formula	space group	system	functional	remark	result
Cd₄HgSe₂Te₃	Cm	Bi incorporated on the Te sublattice (site 2 of 3), site fraction 1/9	r2SCAN+D3(BJ)-ATM	-	substitution energy E_sub 1.44 eV
V₃W(110) slab	Fm3̄m	film thickness 6.4 Å	DFT-PBEsol	-	computed VBM–CBM gap 0.00 eV
Rb₂KCoH₆(110) slab	Fm3̄m	film thickness 11.7 Å	HISS	-	electron affinity 1.30 eV
PbC2N2S2	C2/c	neutral N vacancy, 28-atom cell, from the pure elements	revTPSS	doubtful: it includes the strain energy of another functional's geometry	formation energy 2.66 eV